LDA gives KNbO3 with the perovskite structure ((110) thin film, +2% in-plane biaxial strain, Cm symmetry) (remark: not checked against measurements; functionals give different space groups; one mode may be slightly unstable) an E(strained) − E(stress-free) of 41.2 meV per formula unit and an average in-plane stress (tensile positive) of 5.2 GPa.